DFT results

LDA gives Y3AuIn5 in P-62m a computed band gap of 0.00 eV.

PBEsol+DMFT predicts that Co2FeNi2 in #160 (biaxially strained by +1.5% in the (0001) plane) has a computed band gap of 0.00 eV.

B3LYP predicts that C7H5Br2NO2 in #2 (under 1.5 GPa pressure) has a computed band gap of 4.03 eV.

HSE06 predicts that Cu4PdSr in #187 (biaxially strained by -1.5% in the (0001) plane) has a computed band gap of 0.00 eV.

PBEsol gives TaNbO5 in Pm (+2.4% biaxial strain in the (001) plane, other dimensions held) a computed band gap of 1.46 eV.

GFN1-xTB (tight binding) predicts that Ge3Si3C2 in Pmm2 (-1.2% uniaxial strain along [001]) has a computed band gap of 0.20 eV.

PBEsol gives Bi2O6Sr in #162 (uniaxial [11-20] strain of +3%, laterally clamped) a computed band gap of 1.03 eV. Experimentally, unstrained Bi2O6Sr (P-31m) has an optical gap of 2.0 eV (diffuse reflectance).

r²SCAN gives Cd5SSeTe3 in #160 (biaxially strained by +4.5% in the (0001) plane) a computed band gap of 0.73 eV.